Calculated properties

compound & space group & system & method & result \\
\hline
titanium disulfide & P4₂/mnm, no. 136 & - & PBEsol+DMFT & largest lasting moment of a d shell in the paramagnet 0.000 μB; largest instantaneous moment of a d shell 1.462 μB \\
Cu₂Ni & P3̄m1, no. 164 & - & PBEsol+DMFT & largest lasting moment of a d shell in the paramagnet 0.200 μB; largest instantaneous moment of a d shell 1.000 μB; mass enhancement of the quasiparticles 1.729 \\
Ag₅Ti & P4/mmm, no. 123 & on the lattice of ZrAg5 & PBEsol+DMFT & largest lasting moment of a d shell in the paramagnet 0.725 μB; largest instantaneous moment of a d shell 1.808 μB; mass enhancement of the quasiparticles 1.462 \\
Nb₃SeS₈ & C2/m, no. 12 & - & PBEsol+DMFT & largest lasting moment of a d shell in the paramagnet 0.298 μB; largest instantaneous moment of a d shell 1.692 μB; mass enhancement of the quasiparticles 1.200 \\
Ni3B & R-3c & - & PBEsol+DMFT & largest lasting moment of a d shell in the paramagnet 0.061 μB; largest instantaneous moment of a d shell 1.027 μB; mass enhancement of the quasiparticles 1.417 \\
V3S2Se3Te & Cm & - & PBEsol+DMFT & largest lasting moment of a d shell in the paramagnet 0.611 μB; largest instantaneous moment of a d shell 1.897 μB; mass enhancement of the quasiparticles 1.560 \\
AlCuTi & Imma, no. 74 & - & PBEsol+DMFT & largest lasting moment of a d shell in the paramagnet 0.542 μB; largest instantaneous moment of a d shell 1.722 μB; mass enhancement of the quasiparticles 1.419 \\
Rb3Cr3TeS5 & Cm & - & PBEsol+DMFT & largest lasting moment of a d shell in the paramagnet 3.204 μB; largest instantaneous moment of a d shell 3.401 μB \\
YNiB2 & Amm2 & +0.75% uniaxial strain along [100] & PBEsol+DMFT & largest lasting moment of a d shell in the paramagnet 0.070 μB; largest instantaneous moment of a d shell 1.072 μB; mass enhancement of the quasiparticles 1.098 \\
GaCo₄Lu & F4̄3m, no. 216 & - & PBEsol+DMFT & largest lasting moment of a d shell in the paramagnet 0.601 μB; largest instantaneous moment of a d shell 1.536 μB; mass enhancement of the quasiparticles 1.991 \\
Pd₂Pt₈WCr & Fmmm, no. 69 & - & PBEsol+DMFT & largest lasting moment of a d shell in the paramagnet 2.095 μB; largest instantaneous moment of a d shell 2.856 μB; mass enhancement of the quasiparticles 1.761 \\
NbTa₅N₆ & P6̄, no. 174 & - & PBEsol+DMFT & largest lasting moment of a d shell in the paramagnet 0.000 μB; largest instantaneous moment of a d shell 1.573 μB; mass enhancement of the quasiparticles 1.013 \\
CdI2-type titanium ditelluride & - & - & PBEsol+DMFT & largest lasting moment of a d shell in the paramagnet 0.099 μB; largest instantaneous moment of a d shell 1.546 μB; mass enhancement of the quasiparticles 1.149 \\
NbIrSi & F-43m & - & PBEsol+DMFT & largest lasting moment of a d shell in the paramagnet 0.050 μB; largest instantaneous moment of a d shell 1.683 μB \\
NiAs-type palladium monotelluride & - & +0.5% biaxial strain in the (0001) plane & PBEsol+DMFT & largest lasting moment of a d shell in the paramagnet 0.032 μB; largest instantaneous moment of a d shell 0.747 μB; mass enhancement of the quasiparticles 1.032 \\
PdAu & R-3m & - & PBEsol+DMFT & largest lasting moment of a d shell in the paramagnet 0.055 μB; largest instantaneous moment of a d shell 0.640 μB; mass enhancement of the quasiparticles 1.079 \\
KLiPdCl6 & P312 & - & PBEsol+DMFT & largest lasting moment of a d shell in the paramagnet 0.000 μB; largest instantaneous moment of a d shell 1.073 μB \\
ZnNiSc₂ & P4/mmm, no. 123 & - & PBEsol+DMFT & largest lasting moment of a d shell in the paramagnet 0.072 μB; largest instantaneous moment of a d shell 1.021 μB; mass enhancement of the quasiparticles 1.085 \\
GaAl₂MoSc₂ & C2/m, no. 12 & - & PBEsol+DMFT & largest lasting moment of a d shell in the paramagnet 0.182 μB; largest instantaneous moment of a d shell 1.791 μB; mass enhancement of the quasiparticles 1.052 \\
L21 Fe₂MnSi & - & -0.75% uniaxial strain along [001] & PBEsol+DMFT & largest lasting moment of a d shell in the paramagnet 2.651 μB; largest instantaneous moment of a d shell 3.001 μB \\
Fe₂LaGe₂ & I4/mmm, no. 139 & - & PBEsol+DMFT & largest lasting moment of a d shell in the paramagnet 0.474 μB; largest instantaneous moment of a d shell 1.829 μB; mass enhancement of the quasiparticles 1.517 \\
AlRuBiLaO₆ & R3, no. 146 & - & PBEsol+DMFT & largest lasting moment of a d shell in the paramagnet 0.895 μB; largest instantaneous moment of a d shell 1.365 μB \\
Ga₂CrS₄ & P3̄m1, no. 164 & -0.75% biaxial strain in the (0001) plane & PBEsol+DMFT & largest lasting moment of a d shell in the paramagnet 3.869 μB; largest instantaneous moment of a d shell 3.996 μB \\
Co₂CaSi₂ & I4/mmm, no. 139 & -1.2% biaxial strain in the (001) plane & PBEsol+DMFT & largest lasting moment of a d shell in the paramagnet 0.073 μB; largest instantaneous moment of a d shell 1.343 μB; mass enhancement of the quasiparticles 1.197 \\
IrRu₂Si₃ & P4/mmm, no. 123 & - & PBEsol+DMFT & largest lasting moment of a d shell in the paramagnet 0.086 μB; largest instantaneous moment of a d shell 1.406 μB; mass enhancement of the quasiparticles 1.045 \\
ZnMnIn₂F₆ & Fm3̄m, no. 225 & +2% biaxial strain in the (110) plane, other dimensions held & PBEsol+DMFT & largest lasting moment of a d shell in the paramagnet 4.919 μB; largest instantaneous moment of a d shell 4.927 μB \\
InPtRhHf & I4̄m2, no. 119 & - & PBEsol+DMFT & largest lasting moment of a d shell in the paramagnet 0.049 μB; largest instantaneous moment of a d shell 1.189 μB; mass enhancement of the quasiparticles 1.044 \\
AgPdY₂ & P4/mmm, no. 123 & - & PBEsol+DMFT & largest lasting moment of a d shell in the paramagnet 0.024 μB; largest instantaneous moment of a d shell 0.755 μB; mass enhancement of the quasiparticles 1.004 \\
Pt₆WV & P6̄m2, no. 187 & - & PBEsol+DMFT & largest lasting moment of a d shell in the paramagnet 0.644 μB; largest instantaneous moment of a d shell 1.977 μB; mass enhancement of the quasiparticles 1.304 \\
NbAl5 & Amm2 & - & PBEsol+DMFT & largest lasting moment of a d shell in the paramagnet 0.068 μB; largest instantaneous moment of a d shell 1.734 μB; mass enhancement of the quasiparticles 1.045 \\
CoZn₂MnSe₄ & P4̄2m, no. 111 & -0.75% uniaxial strain along [001] & PBEsol+DMFT & largest lasting moment of a d shell in the paramagnet 4.687 μB; largest instantaneous moment of a d shell 4.720 μB \\
hcp ruthenium & - & -2% uniaxial strain along [1-100] & PBEsol+DMFT & largest lasting moment of a d shell in the paramagnet 0.067 μB; largest instantaneous moment of a d shell 1.580 μB; mass enhancement of the quasiparticles 1.178 \\